Computed values

At the MACE-MPA-0 (machine-learned potential) level, TiV₃Co₄Ge₄ in No. 6 shows an incompressibility of 178 GPa.
According to SevenNet-l3i5 (machine-learned potential), TaCr₅ in No. 65 has an incompressibility of 197 GPa.
According to GFN1-xTB (tight binding), Ga₂Al₂As₃Sb in No. 156 has an incompressibility of 60 GPa.
At the PET-OMat-S (machine-learned potential) level, CoNi₄Ru₂Si₄ in No. 156 shows an incompressibility of 206 GPa.